Computed values

We ran CAM-B3LYP on Sr4HfPbO8 (space group No. 10) and found that its compression modulus is 116 GPa.
We ran HISS on HfSn3SSe7 (space group P3m1) and found that its calculated lowest direct bandgap is 1.901 eV.
When BaPb5Sr2Ta4O18 (space group No. 174) is calculated with SevenNet-0 (machine-learned potential), the E_f is -2.39 eV per atom.
When Ag2Tl2S3Se (space group No. 5) is calculated with r2SCAN, the volume is 26.5 Å^3/atom.
We ran HSE06 on Cs2AuCl (space group No. 63) and found that its calculated lowest direct bandgap is 1.039 eV.
We ran r²SCAN+D3(BJ) on TiPt2S2Se4 (space group P3m1) and found that its minimum optical phonon frequency ω_min at the Γ point (imaginary modes negative) is 26.96 cm^-1.
We ran r²SCAN+D3(BJ) on Ti2AlN (space group No. 194) (under biaxial strain of +1% in the (0001) plane) and found that its volume is 13.0 Å^3/atom.
We ran r²SCAN+D3(BJ)-ATM on Cs2YLuS4 (space group No. 164) and found that its electron effective mass is 0.49 m_e.
We ran MACE-MPA-0 (machine-learned potential) on Sc4CuAgGa6 (space group No. 42) and found that its E_f is -0.53 eV per atom.
We ran OFR2 on B5P3BiSb (space group No. 160) and found that its density of states N(E) averaged over approximately EF ± 0.2 eV is 0.075 states/eV per atom.
When ordered MgSe0.5Te0.5 (space group No. 156) (under 4.5 GPa) is calculated with r2SCAN, the lattice constant a is 4.267 Å, the length of lattice vector c is 6.920 Å, the density is 3.885 g cm⁻³, the mean nearest-neighbour distance is 2.558 Å, the shortest center-to-vertex distance in the Se coordination polyhedron is 2.505 Å and the maximum first-shell bond length around selenium is 2.548 Å.
We ran PET-OMAD-S (machine-learned potential) on thortveitite-type Y2Si2O7 and found that its compression modulus is 141 GPa. When Y2Si2O7 (γ, P21/c) is measured, the bulk modulus is 112 GPa (ceramic).
We ran r2SCAN on Cd2MgSeTe2 (space group No. 8) (remark: without LO-TO splitting) and found that its highest phonon wavenumber at q = 0 (without LO–TO splitting) is 278 cm^-1.
We ran rVV10 on Ti2Sn3S7Se3 (space group No. 156) and found that its E_f is -0.76 eV per atom.
We ran LDA+U on Ti4O (space group No. 221) and found that its density of states N(E) averaged over approximately EF ± 0.4 eV is 0.728 states/eV per atom.
When Li2LuO6I (space group R-3) (at 8 GPa) is calculated with HSE06, the calculated band gap is 5.13 eV.
We ran HISS on Ba2SiGeSe6 (space group No. 5) and found that its electron effective mass is 0.50 m_e.
We ran PBEsol on ordered In0.6Al0.4As (space group No. 44) and found that its electron effective mass is 0.04 m_e.
We ran r²SCAN+SOC on Ta3Ga4 (space group No. 71) and found that its E_f is -0.10 eV per atom.
We ran HSE06 on AlVO4 (space group F-43m) (remark: doubtful) and found that its hole eff. mass (directional harmonic avg.) is 1.722 m_e.
When GePbSi3C4Sn (space group P1) is calculated with PBEsol, the hole eff. mass (directional harmonic avg.) is 0.317 m_e, the shear modulus (VRH average) is 97.75 GPa, the Young's modulus (Voigt–Reuss–Hill average) is 238.3 GPa, the ω_max(Γ) of the simulation cell is 775.0 cm^-1, the energy of mixing ΔE_mix (reference states: GeSi4C4Sn and GePb4C4Sn, both in space group I-4) is 19.67 meV/atom and the polycrystalline Poisson's ratio ν (Hill average) is 0.219.
We ran LDA on AlGeTe3 (space group No. 162) and found that its E_f is -0.25 eV per atom.
When TaNiB4 (space group No. 65) is calculated with TM, the density of states N(E) averaged over approximately EF ± 0.4 eV is 0.348 states/eV per atom.
We ran LDA on MnCr2Se4 (space group No. 2) (under biaxial strain of -3% in the (001) plane) and found that its maximum local spin moment is 4.145 μB.